Simulation summary

Formula & Symmetry & Case & Theory & Remark & Result & measured \\
\hline
ScSbSTe2 & R3m & - & r2SCAN+rVV10 & - & V/N 28 Å^3/atom & - \\
rhombohedral BN & - & 2D sheet, thickness of 4 layers & DFT-r2SCAN & doubtful & electron affinity χ 1.5 eV & BN (cubic, F-43m): electron affinity = -0.3 eV \\
W3Ge2Si4 & C2/m & - & DFT-PBE & - & heat of formation -0.2 eV atom⁻¹ & - \\
ZnGePAs(11-20) surface & R3m & 6.0 Å thick film & DFT-PBE & - & average nearest-neighbor distance ⟨dNN⟩ 2.383 Å; slab thickness between the outermost nuclei 4.716 Å; shortest interatomic distance 2.339 Å & - \\